Calculated properties

Task: estimate the r²SCAN result for Zn4TeSSe2 [P3m1] (1 + 1 superlattice).
Answer: ρ_calc 5.149 g/cm3, average nearest-neighbor distance 2.435 angstrom, a 4.035 angstrom, lattice constant c 13.25 angstrom, S–neighbour distance averaged over the 4 closest atoms 2.404 angstrom and Te–neighbour distance averaged over the 4 closest atoms 2.580 angstrom

Task: estimate the GGA-PBE result for ZrTaSi2 [Pmn2_1].
Answer: ρ_calc 8.264 g/cm3, average nearest-neighbor distance 2.553 angstrom, a 3.789 angstrom, unit cell dimension b 6.750 angstrom, lattice constant c 5.160 angstrom and Ta–neighbour distance averaged over the 7 closest atoms 2.682 angstrom

Task: estimate the GGA-PBEsol result for hafnium zirconate [Pc] (1 + 1 superlattice).
Answer: ρ_calc 8.351 g/cm3, average nearest-neighbor distance 2.060 angstrom, a 5.027 angstrom, unit cell dimension b 5.230 angstrom, lattice constant c 5.048 angstrom and β angle of the conventional unit cell 90.37 degrees

As measured, HfO2 (phase not stated) has a density of 10.2 g/cm³.
Q: What does DFT-LDA give for anatase hafnium dioxide [I4_1/amd]?
A: The ρ_calc is 8.632 g/cm3, the average nearest-neighbor distance is 2.034 angstrom, the a is 3.946 angstrom, the lattice constant c is 10.40 angstrom and the Hf–neighbour distance averaged over the 6 closest atoms is 2.058 angstrom.